Simulation summary

## BN in F-43m, C on B's site at the coherent twin boundary on (111), a rotation twin, charge +1
r2SCAN results
Bader charge of C at the site nearest the fault plane: 1.08 e
d_min(C–X) at the site nearest the fault plane, X = any neighboring atom: 1.507 Å
Q_Bader(C), far from the fault: 1.10 e
dNN(C) far from the fault: 1.506 Å